With r2SCAN+rVV10, we obtain for AcBe2F7 (space group R-3, no. 148) a net magnetic moment μ of 0.0 Bohr magnetons per atom.